Simulation summary

r2SCAN+rVV10 gives hydroxylated bixbyite Y2O3(111) (3.1 bridging OH nm⁻²) after exchange of 3.1 OH nm⁻² for Br (lateral cell area of 1.94 nm²) (remark: from a provisional projection) a mean ICOHP of the intact Y–O back bonds before modification, for surface Y bonded to 1 Br of the added atoms of -3.65 eV and a mean ICOHP of the intact Y–O back bonds after modification, for surface Y bonded to 1 added Br of -3.71 eV.
r2SCAN+rVV10 predicts that hydroxylated MgO(111), with 13.1 bridging OH per nm², after replacing 6.6 OH per nm² by F (0.92 nm² cell) (remark: from a provisional projection) has a mean ICOHP of the intact Mg–O back bonds before modification, for surface Mg bonded to 1 F of the added atoms of -1.42 eV and a mean ICOHP of the intact Mg–O back bonds after modification, for surface Mg bonded to 1 added F of -1.41 eV.
r2SCAN+rVV10 predicts that a structurally rearranged, initially clean (001) face of monoclinic ZrO2 that has adsorbed 0.9 HF molecules per square nanometer (lateral cell area of 1.07 nm²) (remark: from a provisional projection) has a mean ICOHP of the intact Zr–O back bonds before modification, for surface Zr bonded to 1 F of the added atoms of -4.78 eV and a mean ICOHP of the intact Zr–O back bonds after modification, for surface Zr bonded to 1 added F of -4.34 eV.
r2SCAN+rVV10 gives initially bare α-Al2O3(1-102), after replacing 0.8 O per nm² by S (1.22 nm² cell) (remark: from a provisional projection) a mean ICOHP of the intact Al–O back bonds before modification, for surface Al bonded to 1 S of the added atoms of -4.73 eV and a mean ICOHP of the intact Al–O back bonds after modification, for surface Al bonded to 1 added S of -4.58 eV.